First-principles data

[PBEsol] Si: silicon with 2 B added and 3 Si removed, in charge state −1, structure c4aeae: energy from the start = -0.34 eV